First-principles data

According to r2SCAN+U+rVV10, triclinic indium chromium titanium fluoride (In2CrTiF8) (P-1, triclinic) has a number of electrons in occupied 5s states per In atom of 1.7, a DOS-weighted average of E − E_VBM over occupied In 5s states of -2.14 eV, a number of electrons in occupied 5p states per In atom of 0.6, a DOS-weighted average of E − E_VBM over occupied In 5p states of -4.47 eV, a number of electrons in occupied 3d states per Cr atom of 3.9 and a DOS-weighted average of E − E_VBM over occupied Cr 3d states of -4.00 eV.
According to r2SCAN, BiCoSe2 (R-3m) has a reflectance at a wavelength of 450 nm of 51 %, a reflectance at a wavelength of 550 nm of 52 %, a reflectance at a wavelength of 633 nm of 51 % and a reflectance at a wavelength of 650 nm of 52 %.
At the r2SCAN+rVV10 shifted to the HSE06 gap level, orthorhombic C8H24Cl4N2Pb (Cmc2_1, orthorhombic) shows an a-axis refractive index at 589 nm of 1.70, an index of refraction along b at a wavelength of 589 nm of 1.74 and a refractive index n_c at 589 nm of 1.74.
At the r2SCAN+rVV10 level, monoclinic AgC4O2Br2 (P2_1/c, monoclinic) shows a V/N of 16.3 Å³/atom.